Simulation summary

r²SCAN+rVV10 run on methylated a-SiO2 slab modeling SiOCH, bearing 2.8 Si-CH3 groups and 1.4 OH groups per nm², bis(ethylcyclopentadienyl)ruthenium adsorbed on a full inhibitor layer of tris(dimethylamino)(methyl)silane (bound by SiMe(NMe2)3 + H* → SiC5H15N2* + C2H7N; 0.7 per nm²), 1.45 nm² cell (remark: not checked against measurements; one patch of a glass that a learned potential made; the slab may have a lower form) finished: molecular adsorption energy (negative if bound) = -0.71 eV
optB88-vdW//r²SCAN+rVV10 run on Cu2O(100) with 5.6 bridging OH/nm² (model of native copper oxide), butanal adsorbed, 1.43 nm² cell (remark: not checked against measurements) finished: molecular adsorption energy (negative if bound) = -0.76 eV
rev-vdW-DF2//r²SCAN+rVV10 run on clean Ru(0001), bis(cyclopentadienyl)dimethylhafnium adsorbed, 1.01 nm² cell (remark: this method missed its lab check on desorption) finished: molecular adsorption energy (negative if bound) = -1.61 eV
optB88-vdW//r²SCAN+rVV10 run on a-Al2O3 (7.2 OH/nm²), MoO2Cl2 adsorbed on a full inhibitor layer of HCOOH (bound by HCOOH + OH* → CHO2* + H2O; 4.5 per nm²), 1.11 nm² cell (remark: not checked against measurements; one patch of a glass that a learned potential made; the slab has a lower form) finished: molecular adsorption energy (negative if bound) = -1.07 eV
HSE06-D3(BJ)//r²SCAN+rVV10 run on β-Si3N4(0001) with 6.0 OH and 6.0 NH per nm², carrying the product of Mo(CO)6 → Mo(CO)5* + CO, H2 adsorbed, 1.50 nm² cell (remark: not checked against measurements; the slab has a lower form) finished: molecular adsorption energy (negative if bound) = -0.10 eV
rev-vdW-DF2//r²SCAN+rVV10 run on clean Mo(110), MoCl5 adsorbed on a full inhibitor layer of pyrrole (bound by pyrrole → C4H4N* + ½ H2; 4.6 per nm²), 1.54 nm² cell (remark: not checked against measurements; the adsorbed precursor is ionized, so this holds only at about one per cell) finished: molecular adsorption energy (negative if bound) = -1.85 eV
rev-vdW-DF2//r²SCAN+rVV10 run on bare W(110), Mo(CO)6 adsorbed on a full inhibitor layer of butanal (bound by butanal → C4H7O* + ½ H2; 4.0 per nm²), 1.48 nm² cell (remark: not checked against measurements) finished: molecular adsorption energy (negative if bound) = -0.27 eV
ωB97M-V//r²SCAN+rVV10 run on a-Ta2O5 (4.7 OH/nm²), H2 adsorbed on a full inhibitor layer of acetic acid (bound by AcOH + OH* → C2H3O2* + H2O; 3.9 per nm²), 1.27 nm² cell (remark: r2SCAN+rVV10 missed its lab check on layers' densities and losses; one patch of a glass that a learned potential made; the reference surface relaxed to a lower form; the slab has a lower form) finished: molecular adsorption energy (negative if bound) = -0.11 eV
optB88-vdW//r²SCAN+rVV10 run on amorphous WO3 with 4.1 OH per nm² (a model of tungsten's native oxide), methoxo(methyl)bis(methylcyclopentadienyl)hafnium adsorbed, 1.46 nm² cell (remark: not checked against measurements; one patch of a glass that a learned potential made) finished: molecular adsorption energy (negative if bound) = -1.54 eV
rev-vdW-DF2//r²SCAN+rVV10 run on pristine C54-TiSi2(001), 3-hexyne adsorbed, 1.57 nm² cell (remark: not checked against measurements; the adsorbed molecule has a nearly broken bond; the slab has a lower form) finished: molecular adsorption energy (negative if bound) = -2.80 eV
rev-vdW-DF2//r²SCAN+rVV10 run on bare TiN(100) surface, CF3COOH adsorbed, 1.16 nm² cell (remark: not checked against measurements) finished: molecular adsorption energy (negative if bound) = -1.25 eV
optB88-vdW//r²SCAN+rVV10 run on amorphous Si2N2O (1.7 NH2/nm², 3.4 OH/nm², 3.4 NH/nm²), GeCl4 adsorbed, 1.18 nm² cell (remark: not checked against measurements; includes a surface proton's move; one patch of a glass that a learned potential made; the slab has a lower form) finished: molecular adsorption energy (negative if bound) = -0.81 eV
optB88-vdW//r²SCAN+rVV10 run on bare Cu(111), tetrakis(ethylmethylamido)hafnium adsorbed on a full inhibitor layer of butanethiol (bound by BuSH → C4H9S* + ½ H2; 6.1 per nm²), 1.48 nm² cell (remark: not checked against measurements) finished: molecular adsorption energy (negative if bound) = -0.84 eV
r²SCAN+rVV10 run on hydroxylated monoclinic ZrO2(-111) with 4.5 bridging OH nm⁻², bis(ethylcyclopentadienyl)ruthenium adsorbed on a full inhibitor layer of 3-hexyne (bound by hexyne + H* → C6H11*; 3.0 per nm²), less one molecule per cell,, 1.33 nm² cell (remark: not checked against measurements; the reference layer relaxed to a lower form) finished: molecular adsorption energy (negative if bound) = -0.80 eV
r²SCAN+rVV10 run on wurtzite CoO(0001) with 5.7 bridging OH per nm² (a model of cobalt's native oxide), pyridine adsorbed, 1.40 nm² cell (remark: not checked against measurements; includes a rearrangement of the surface) finished: molecular adsorption energy (negative if bound) = -1.23 eV
rev-vdW-DF2//r²SCAN+rVV10 run on HfO2 (amorphous, 6.7 surface F per nm²), RuO4 adsorbed, 1.19 nm² cell (remark: not checked against measurements; one patch of a glass that a learned potential made; the slab has a lower form) finished: molecular adsorption energy (negative if bound) = -0.76 eV
r²SCAN+rVV10 run on amorphous MoO3, OH coverage 4.1 nm⁻² (native MoOx model), tetrakis(dimethylamido)hafnium adsorbed, 1.46 nm² cell (remark: not checked against measurements; an electron probably moves on adsorption; one patch of a glass that a learned potential made) finished: molecular adsorption energy (negative if bound) = -2.20 eV
HSE06-D3(BJ)//r²SCAN+rVV10 run on hydroxylated rutile SnO2(110), with 4.7 terminal OH and 4.7 bridging OH per nm², butanethiol adsorbed, 1.29 nm² cell (remark: not checked against measurements; sensitive to the slab's thickness) finished: molecular adsorption energy (negative if bound) = -0.71 eV
r²SCAN+rVV10 run on H/Si(100)-(2×1) at one H per dimer atom, SiH3Cl adsorbed, 1.18 nm² cell (remark: not checked against measurements) finished: molecular adsorption energy (negative if bound) = -0.26 eV
ωB97M-V//r²SCAN+rVV10 run on hydrogen-passivated Si0.5Ge0.5(100)-(2×1) surface with a single H on every dimer atom, SiH2Cl2 adsorbed, 1.22 nm² cell (remark: not checked against measurements; one random arrangement of the alloy) finished: molecular adsorption energy (negative if bound) = -0.38 eV
r²SCAN+rVV10 run on amorphous TiO2 with 4.1 OH per nm², HfCl4 adsorbed on a full inhibitor layer of acetylacetone (enol) (bound by Hacac + OH* → C5H7O2* + H2O; 2.0 per nm²), 1.46 nm² cell (remark: not checked against measurements; one patch of a glass that a learned potential made) finished: molecular adsorption energy (negative if bound) = -1.92 eV